We ran G0W0 from r2SCAN + r2SCAN+rVV10 relaxation energies on Bᵢ in Bi₃SbTe₆ (R-3m, #166) (ordered phase of the alloy) (remark: a lower state may be missing; spin-orbit coupling matters here, and is left out; not converged with the cell's size; not checked against measurements) and found that its (+/3+) thermodynamic transition level above the valence band edge is 0.33 eV.

We ran r2SCAN with HSE06 band edges on Ni_Hf in tetragonal HfO₂ (dopant-favourable growth limit, (Δμ_Ni, Δμ_Hf) = (-1.31, -9.07) eV with respect to the elements) (remark: not checked against measurements) and found that its formation energy at the VBM for charge state -1 is 4.27 eV, its formation energy at the VBM for charge state -2 is 6.37 eV, its formation energy at the VBM for charge state -3 is 10.95 eV, its formation energy at the VBM for charge state -4 is 15.95 eV and its formation energy with the Fermi level at midgap is 0.00 eV.

We ran r2SCAN+rVV10 on Si₀.₅Ge₀.₅(100)(2×1) with one H on each dimer atom and 2.4 HCl per nm² adsorbed onto it (1.23 nm² surface cell) (remark: a rebuilt layer, which a real surface needn't reach; one random arrangement of the alloy; this method missed its lab check on level shifts) and found that its valence band edge of the top half of the slab, referenced to the vacuum level is -5.39 eV and its lowest unoccupied state in the upper half of the slab, referenced to the vacuum level is -3.79 eV.

When a-SiO₂/a-InGaZnO₄ interface with a nearby oxygen vacancy (0.8 Å into the amorphous InGaZnO4 from interface 1, total charge +2, reaction: among the atoms of H in the O vacancy + H on a nearby anion, a step that breaks Zn-O, Zn-O, O-H and Si-H and forms Ga-O, Zn-O, Zn-O, O-H and Si-H) is calculated with r2SCAN + transition-state theory with a kT/h prefactor (remark: one path at one site in one model; a more direct path may be much lower; an end point may not be fully relaxed; only one step of a longer route, starting from an intermediate; the reactants have a lower arrangement; not checked against measurements), the lg(kf/s⁻¹), ZPE-corrected, at 125 °C is 3.2 and the lg(kf/s⁻¹), ZPE-corrected, at 400 °C is 7.4.

We ran r2SCAN+rVV10//rev-vdW-DF2 on the Al(CH₃)₂ClI* + Cu* → Al(CH₃)ClI* + Cu(CH₃)* step on Al/Cu-terminated η2-phase CuAl(001) in the b < c < a axis setting (remark: the same calculation in rev-vdW-DF2 missed its lab check) and found that its barrier height from the separately adsorbed reactants is 0.96 eV.

When S migration by the interstitial mechanism in ZrSi2 (Cmcm) (at rest S takes a site of Si and pushes that atom out) is calculated with r2SCAN (remark: not checked against measurements), the diffusion barrier in the (010) plane without zero-point correction is 1.15 eV and the energy barrier to diffusion parallel to the (010) plane including zero-point vibrational energy is 1.13 eV.

When initially bare InP(110), after adsorbing 2.7 Br per nm² (1.47 nm² cell) is calculated with r2SCAN+rVV10 (remark: a rebuilt layer, which a real surface needn't reach; from a provisional projection), the mean ICOHP of the intact In–P back bonds before modification, for surface In bonded to 1 Br of the added atoms is -4.62 eV and the post-modification mean ICOHP of surviving back bonds to P at surface In bonded to 1 added Br is -4.59 eV.

We ran r2SCAN on an O atom (bonded to 3 In; 2.90 Å from the defect) (the higher in coupling of 2 such) at interstitial H (charge -1; as H on metal; nearest metals In at 1.8 Å, In at 2.2 Å, In at 2.8 Å, Ga at 3.6 Å and In at 3.6 Å) in amorphous In-Ga-Zn-O (In:Ga:Zn = 3:1:1) (remark: such values missed their lab check; a learned potential made the glass; the structure isn't a minimum in HSE06; usually not the lowest form at this charge; includes a lasting rearrangement of the glass) and found that its electric quadrupole coupling constant C_Q of the O-17 nucleus is 4.65 MHz and its electric field gradient asymmetry parameter is 0.70.

We ran HISS on N_O near the a-HfO₂/a-InGaZn₄O₇ interface (0.7 Å into the amorphous HfO2 from interface 2, at a site bonded to 3 Hf, Fermi level at the VBM of amorphous InGaZn4O7, against N2 molecules and O2 molecules) (remark: one site in one model; the defect moves or rebonds away from this site; not converged with the cell's size; its depth differs with its charge; not checked against measurements) and found that its formation energy, charge state +4 is -5.86 eV.

We ran transition-state theory on r2SCAN+rVV10 with PBEsol's prefactor on a lone Pd adatom at a square-microfaceted A step on Rh(111) (remark: this method missed its lab check on barriers; the slab's magnetism may be an artefact; the prefactor is assumed, and may be tenfold off) and found that its frequency per pathway of exchange descent at the step edge at 25 °C is 4.7 s⁻¹, its frequency per pathway of exchange descent at the step edge at 100 °C is 990 s⁻¹, its frequency per pathway of exchange descent at the step edge at 250 °C is 440000 s⁻¹ and its frequency per pathway of exchange descent at the step edge at 400 °C is 1.3e+07 s⁻¹.

We ran rev-vdW-DF2 on AlCl3* → AlCl2* + Cl* on F-precovered, Al-terminated Al3Ta(110) (15.1 F/nm²) (surface cell area 1.4 nm²) (remark: this method missed its lab check on clean surfaces' barriers; the surface itself rearranges; counts from the reactant's rearranged layer; the search may have missed a lower arrangement of the layer; may include a further rebuilding of the surface; it binds differently on the clean surface) and found that its ΔEa,app (covered − clean), with gas-phase reference states is 0.53 eV.

When Fᵢ-Mg_Ga in hexagonal GaN (charge -1, spin 1/2, about Cs symmetry, nucleus: N with 4 Ga at 1.94 to 1.96 Å, 2.77 Å from the atom with the most spin) is calculated with HSE06, the ¹⁴N Fermi contact hyperfine constant is 13.4 MHz, the ¹⁴N dipolar HFCC A_dip (A∥ = A_iso + 2A_dip) is 4.01 MHz, the ¹⁴N nuclear quadrupole coupling constant is 0.22 MHz, the asymmetry parameter η is 0.01, the Voronoi atomic spin population ρ is 0.073 electrons and the s contribution to the site's PAW-sphere spin magnetisation is 0.006 electrons.